Computed values

We ran r²SCAN on the (001) face of NiCo [C2/m] (film thickness 11.3 Å) and found that its density of electronic states g(E) within roughly 0.2 eV on either side of the Fermi level is 0.949 states/eV per atom, its degree of spin polarisation around E_F is -71.14 % and its largest local spin magnetic moment μ_spin is 1.938 Bohr magnetons.

We ran GGA-PBEsol on the point defect Zr(Ti) (next to 1 Ru) in RuTaTi4 [C2/m] (1 in every 24 substituted) and found that its density of electronic states g(E) within roughly 0.4 eV on either side of the Fermi level is 1.194 states/eV per atom.

We ran HISS+SOC on the (010) face of ScYTe3 [P2_1/m] (film thickness 6.3 Å) and found that its electron affinity is 3.9 eV.

When the point defect In(Zr) in β-ZrSi [Cmcm] (1 in every 12 substituted) is calculated with r²SCAN, the energy of substitution is 4.1 eV.

When the neutral point defect Mg(Ru) in Ru2TaMg [Fm-3m] (supercell of 32 atoms) is calculated with r²SCAN, the density of electronic states g(E) within roughly 0.4 eV on either side of the Fermi level is 0.570 states/eV per atom.

We ran r²SCAN on Co3Ga2Ge2 [Immm] and found that its density of electronic states g(E) within roughly 0.4 eV on either side of the Fermi level is 0.521 states/eV per atom, its Hill shear modulus is 76.01 GPa, its Hill-averaged Young's modulus is 197.1 GPa and its Poisson's ratio from the Hill-averaged bulk and shear moduli is 0.296.

When the neutral point defect O(i) in Hf2InSc2N5 [C2/m] (supercell of 30 atoms) is calculated with mTASK, the density of electronic states g(E) within roughly 0.4 eV on either side of the Fermi level is 0.175 states/eV per atom.

When Ru substituting for Zn in ZnTe [F-43m] (1 in 16) is calculated with r2SCAN+rVV10, the total spin magnetic moment of the cell is 2 Bohr magnetons and the largest local spin magnetic moment μ_spin is 1.466 Bohr magnetons.